rhombohedral Ga3O3(PO4) in R3m, #160, interstitial H atom (H_i) by HSE06 hybrid DFT => (-1/+1) level relative to the valence band maximum 4.58 eV, (-1/+1) level's depth below the conduction band minimum 0.85 eV
orthorhombic Ba2OSe in Pmn2_1, #31, O vacancy (V_O) by HSE06 hybrid DFT (remark: further charges may be stable) => (+1/+2) level relative to the valence band maximum 1.31 eV, (+1/+2) level's depth below the conduction band minimum 1.59 eV, (0/+1) level relative to the valence band maximum 2.39 eV, donor ionization energy (0/+1) 0.51 eV
perovskite SrBiO3, N dopant on an O site (N_O), 4e (0.23, 0.69, 0.45) by r2SCAN with HSE06 band edges (remark: further charges may be stable) => (-1/+1) level relative to the valence band maximum 0.65 eV, (-1/+1) level's depth below the conduction band minimum 0.54 eV
tetragonal ZnGa2Se4 (zinc gallium selenide) in P-42m, #111, interstitial Se (Se_i) by r2SCAN with HSE06 band edges (remark: further charges may be stable) => (0/+2) level relative to the valence band maximum 0.57 eV, (0/+2) level's depth below the conduction band minimum 1.60 eV